{"formula": "Ba₂SrZr₂HfO₉", "sg": "P-3m1", "xc": "r²SCAN", "remark": "doubtful", "orientationally averaged effective hole mass (harmonic average) [m_e]": 1.265}
{"formula": "C₂₄H₁₆", "sg": "P2₁", "xc": "r2SCAN+D3(BJ)", "remark": "doubtful: the cell isn't fully relaxed", "orientationally averaged effective hole mass (harmonic average) [m_e]": 3.220}
{"formula": "Na2HgSnSSe3", "sg": "Cm", "xc": "GGA-PBEsol", "remark": "doubtful", "orientationally averaged effective hole mass (harmonic average) [m_e]": 1.005}
{"formula": "pyrochlore Bi2Sn2O7", "sg": "Fd-3m", "case": "-1% uniaxial strain along [110]", "xc": "r²SCAN", "density ρ [g/cm^3]": 8.500, "avg. NN distance rNN [Å]": 2.127, "shortest Sn–neighbor distance in the first coordination shell [Å]": 2.055, "longest Sn bond length in the first coordination shell [Å]": 2.074, "mean strain normal to the load axis [%]": 0.308}
{"formula": "SrRuTeO₆", "sg": "P312", "xc": "HSE", "calculated band gap [eV]": 1.93}
{"formula": "B2 IrAl", "sg": "Pm-3m", "case": "+1.5% uniaxial strain along [001]", "xc": "WC", "mean atomic volume [Å³/atom]": 13.5}
{"formula": "Nb-W-Fe compound Nb₃WFe₂", "sg": "P4/mmm", "case": "FM ordering", "xc": "GGA-PBEsol", "magnetic moment per atom [μB per atom]": 0.26}
{"formula": "lead cadmium selenide Pb₄CdSe₅", "sg": "R-3m", "xc": "GFN1-xTB (tight binding)", "mean atomic volume [Å³/atom]": 25.8}